Li2RhGa (F-43m, No. 216), under biaxial strain of +2.4% in the (001) plane, other dimensions fixed / HSE12s / average DOS within approximately ±0.2 eV of the Fermi level: 0.289 states/eV per atom / average vF: 9.055 10⁵ m/s / strain energy Es: 7.375 meV per atom / mean in-plane stress σ∥ (positive = tensile): 3.911 GPa
NdSb2O4Cl (P4/mmm) / PBEsol+SOC / average DOS within approximately ±0.2 eV of the Fermi level: 0.688 states/eV per atom / maximum local spin moment: 2.745 μ_B / largest orbital moment magnitude on any atom: 1.861 μ_B